Computed values

Formula & Symmetry & Theory & Remark & Highest-frequency Γ mode without LO–TO splitting [1/cm] \\
\hline
Zn$_{3}$Cd$_{4}$SeTe$_{6}$ & Cm, No. 8 & PET-MAD-S 1.6 (machine-learned potential) & without LO-TO splitting & 201 \\
PbZnTe$_{2}$ & R3m, No. 160 & DFT-PBE & without LO-TO splitting & 164 \\